Calculated properties

formula & symmetry & system & method & remark & surface energy [J m-2] \\
\hline
Zn₂Hg₂MgSe₅(100) surface & No. 119 & film thickness 4.2 Å & r²SCAN & - & 0.28 \\
WTaC₂(112̄0) surface & No. 187 & film thickness 5.9 Å & r2SCAN+SOC & doubtful: it includes the strain energy of another functional's geometry & 3.30 \\
Rh₆VTi₅(001) surface & No. 71 & film thickness 12.1 Å & BEEF-vdW & doubtful: it includes the strain energy of another functional's geometry & 2.11 \\
CaMg2Cu4 & I4/mmm & (100) surface, 6.6 Å film & SG4 & doubtful: it includes the strain energy of another functional's geometry & 1.30 \\
SnIn₅(101̄0) surface & No. 155 & film thickness 9.9 Å & HSEsol & doubtful: it includes the strain energy of another functional's geometry & 0.39 \\
RhNb₂(101) surface & No. 140 & film thickness 6.0 Å & PET-MAD-S 1.6 (machine-learned potential) & - & 2.45 \\
VTiN(112̄0) surface & No. 156 & film thickness 8.7 Å & optB88-vdW & doubtful: it includes the strain energy of another functional's geometry & 3.08 \\
Pt₃SSe₃Te₂(010) surface & No. 8 & film thickness 3.9 Å & PBEsol & - & 0.54 \\